Calculated properties

PW91 predicts that monoclinic Pd2PtCo3O6 in C2/m, #12 (pressure: 10 GPa) has an electronic DOS in a window of about ±0.4 eV centered on the Fermi energy of 0.316 states/eV per atom.
GGA-PBEsol predicts that trigonal PbSi2 in P3m1, #156 has an electronic DOS in a window of about ±0.4 eV centered on the Fermi energy of 0.190 states/eV per atom.
LDA predicts that hexagonal Mo3ReS8 in P-6m2, #187 (+1% [11-20] uniaxial strain) has an electronic DOS in a window of about ±0.4 eV centered on the Fermi energy of 0.259 states/eV per atom.
GGA-PBEsol gives hexagonal SnSb in P6_3/mmc, #194 an electronic DOS in a window of about ±0.4 eV centered on the Fermi energy of 0.464 states/eV per atom.
r2SCAN+rVV10 predicts that WReS3Te in P21/m has an electronic DOS in a window of about ±0.4 eV centered on the Fermi energy of 0.356 states/eV per atom.
LDA predicts that orthorhombic Hf2ZrNbO8 in Pmm2, #25 (remark: doubtful) has an electronic DOS in a window of about ±0.4 eV centered on the Fermi energy of 0.257 states/eV per atom.
GGA-PBE predicts that hexagonal TaV4WC6 in P-6, #174 ((0001) biaxial strain, ε = +0.8%) has an electronic DOS in a window of about ±0.4 eV centered on the Fermi energy of 0.863 states/eV per atom.
SCAN predicts that orthorhombic ordered Ta0.5Nb0.5WSe4 in Pmm2, #25 ((010) biaxial strain, ε = -1.2%) has an electronic DOS in a window of about ±0.4 eV centered on the Fermi energy of 0.340 states/eV per atom.
LDA predicts that CsW3O9 in P6/mmm has an electronic DOS in a window of about ±0.4 eV centered on the Fermi energy of 0.122 states/eV per atom.
rev-vdW-DF2 predicts that tetragonal AuGaTe2 in I4/mcm, #140 has an electronic DOS in a window of about ±0.4 eV centered on the Fermi energy of 0.282 states/eV per atom.
optB86b-vdW predicts that SbB3P4 in Amm2 has an electronic DOS in a window of about ±0.4 eV centered on the Fermi energy of 0.270 states/eV per atom.
revTPSS gives orthorhombic ordered Ta0.125Nb0.875C in Fmm2, #42 an electronic DOS in a window of about ±0.4 eV centered on the Fermi energy of 0.757 states/eV per atom.